Calculated properties

DFT-r2SCAN gives hexagonal Zr$_{3}$Fe$_{3}$SiP$_{2}$ (P-62m, no. 189) an E$_{f}$ of -0.9 eV per atom. the study of doping limits (r2SCAN+rVV10, against HSE06's band edges) gives rhombohedral CsRb$_{2}$Ag$_{3}$Sb$_{2}$ (R-3m, no. 166) an n-type dopability limit below the conduction-band minimum (CBM) of -0.23 eV, a p-type doping limit relative to the valence band maximum of -0.38 eV and a doping limit (lesser of n-type and p-type) of -0.38 eV. DFT-r2SCAN predicts that monoclinic Ta$_{13}$O$_{33}$ (C2, no. 5) has a calculated density of 7.53 g/cc, an energy relative to the most stable decomposition products of 27 meV per atom and an atomization energy per atom of 7.32 eV per atom. the study of doping limits (r2SCAN+rVV10, against HSE06's band edges) gives tetragonal Tl$_{4}$CaTe$_{3}$ (I4/mcm, no. 140) a p-type doping limit relative to the valence band maximum of -0.76 eV and an n-type dopability limit below the conduction-band minimum (CBM) of 0.55 eV. r2SCAN+rVV10 gives Bi16Te23 (R3m) a calculated density of 7.54 g/cc, an energy relative to the most stable decomposition products of 35 meV per atom and an atomization energy per atom of 2.75 eV per atom. DFT-r2SCAN gives the (210) facet of orthorhombic HfGe (Pnma, no. 62) (slab: large) a H adsorption energy (r2SCAN) of -0.08 eV. DFT-r2SCAN gives the (001) facet of tetragonal ordered Ba$_{0.5}$Sr$_{2.5}$Al$_{10}$Si$_{2}$ (P4/mmm, no. 123) a WF of 1.9 eV. DFT-r2SCAN predicts that the (111) facet of orthorhombic Sr$_{2}$NiO$_{4}$ (Pbam, no. 55) (non-spin-polarized) has a surface energy per unit area of 0.6 J m⁻². DFT-r2SCAN gives the (10-1) facet of monoclinic ThHf$_{2}$O$_{6}$ (C2/m, no. 12) (against: GaN) a semilocal IP of 6.97 eV and an E$_{vac}$ − E$_{CBM}$ (semilocal DFT) of 1.34 eV. DFT-r2SCAN predicts that monoclinic NaGa$_{3}$O$_{5}$ (C2/m, no. 12) has a shear modulus G of 77 GPa and a modulus of elasticity in tension of 198 GPa. r2SCAN+rVV10 gives orthorhombic LaTeI (Pnma, no. 62) an E$_{f}$ of -1.8 eV per atom. r2SCAN+rVV10 predicts that triclinic GdHg$_{8}$P$_{15}$ (P1, no. 1) (remark: the magnetic order is undecided) has a magnetic moment of 0.3 μ_B/atom. RPA, on RPBE's structures gives the (100) surface of Li2WReN4 (Pmma) (sites: 1) an E$_{ads}$(Cl) from the RPA of -0.16 eV. DFT-PBEsol gives orthorhombic HfNiB$_{2}$ (Cmcm, no. 63) (compare: mixture) a volume calculated with the PBEsol functional of 9.90 Å³ per atom and a PBEsol formation energy of -0.819 eV per atom. DFT-r2SCAN gives MgAl2SiN4 (I-42m) a mean atomic volume of 10 Å³ per atom. DFT-r2SCAN gives trigonal Zr$_{2}$O (P-31m, no. 162) a B$_{0}$ of 170 GPa. r2SCAN+rVV10 predicts that YZrGe2 (Amm2) has an average energy of a set of vacancies of 1.93 eV. the study of a defect (r2SCAN+rVV10, against HSE06's band edges) predicts that P on S's site in CsCuZnHfS4 (Ama2) has a formation energy of the defect with the Fermi level at mid-gap, under growth conditions that favour it of 0.35 eV. r2SCAN+D3 predicts that trigonal VSb$_{2}$I$_{2}$ (P-3m1, no. 164) has a magnetic moment of 0.0 μ_B/atom. DFT-PBEsol gives Nb3RuPtB4(1 0 7) surface (Pmmn) a surface energy per unit area of 2.7 J m⁻². DFT-r2SCAN gives orthorhombic NbO(PO$_{4}$) (P2$_{1}$2$_{1}$2$_{1}$, no. 19) an E$_{f}$ of -2.7 eV per atom. r2SCAN+rVV10 gives CaMg2AlN3 (P63mc) a magnetic moment of 0.0 μ_B/atom. DFT-r2SCAN predicts that the (001) facet of orthorhombic K$_{2}$Li$_{3}$GaSe$_{4}$ (Ibam, no. 72) has a surface energy per unit area of 0.3 J m⁻². r2SCAN+U predicts that K3WO5 (P4/nmm) has a mean atomic volume of 20 Å³ per atom. r2SCAN+rVV10 predicts that rhombohedral In$_{9}$Se$_{8}$ (R-3m, no. 166) has a calculated density of 5.17 g/cc, an energy relative to the most stable decomposition products of 79 meV per atom, an atomization energy per atom of 3.21 eV per atom and a DOS at the Fermi level of 0.23 per eV per atom. DFT-r2SCAN gives triclinic Na$_{2}$Y$_{14}$RhO$_{14}$I$_{14}$Br$_{5}$ (P-1, no. 2) a magnetic moment of 0.0 μ_B/atom. band alignment in G0W0 (on r2SCAN's bands) predicts that the (010) surface of Na2MgTi(PO4)2(SO4) (Cc) has a G₀W₀ ionisation potential (IP) of 8.89 eV and a G0W0 electron affinity of the most stable surface of 3.75 eV. DFT-r2SCAN gives cubic Mg$_{4}$W$_{13}$Ru$_{12}$ (I-43m, no. 217) (non-spin-polarized) an E$_{f}$ of 0.1 eV per atom. DFT-r2SCAN predicts that cubic Ac$_{3}$Au$_{3}$Sb$_{4}$ (I-43d, no. 220) has a shear modulus G of 35 GPa and a modulus of elasticity in tension of 91 GPa. r2SCAN+rVV10 gives the (111) surface of SnO2 (P21/c) a surface energy per unit area of 1.7 J m⁻². DFT-r2SCAN gives neutral V$_{Ni}$ in tetragonal Ta$_{2}$Ni$_{3}$Pd$_{3}$ (P4mm, no. 99) (in the nickel-rich limit) a formation enthalpy of 1.7 eV. r2SCAN+rVV10 predicts that the (001) facet of triclinic (H$_{3}$O)Ti$_{2}$O$_{3}$(HF)F$_{3}$·2H$_{2}$O (P-1, no. 2) has a semilocal IP of 8.86 eV and an E$_{vac}$ − E$_{CBM}$ (semilocal DFT) of 6.39 eV.